MgP2SnS6, sheet, +1.6% biaxial strain in its plane by GLLB-SC => calculated minimum vertical band gap 3.680 eV
Ti-Ag compound Ti2Ag (I4/mmm, No. 139), +3% uniaxial strain along [110] by PBEsol => frequency of the lowest Γ-point optical mode (negative values denote imaginary frequencies) 129.9 cm⁻¹
ZrTiO4 (zirconium titanium oxide) (P-4m2, No. 115), at 5 GPa by PET-OMat-S (machine-learned potential) => average volume per atom 10.5 Å³/atom
TiTe2 (titanium telluride), freestanding sheet by PBE+SOC => WF 4.87 eV
zinc-blende GaSb by r2SCAN => B0 54 GPa; vs observed: bulk modulus 57.92 GPa
IrRuNi2Si4 (iridium ruthenium nickel silicide) (Pm, No. 6) by PBE => formation enthalpy -0.54 eV per atom
Pb2TiReO6 (Fm-3m) by PBEsol => crystal density 10.05 g/cm3, ⟨dNN⟩ 2.136 Å, a 7.894 Å, average distance from the Pb site to its 12 nearest neighbors 2.791 Å
HfZr3CN3 (P3m1), +0.75% shear strain between [1-100] and [0001] by LDA => density of states N(E) averaged over approximately EF ± 0.2 eV 0.270 states/eV per atom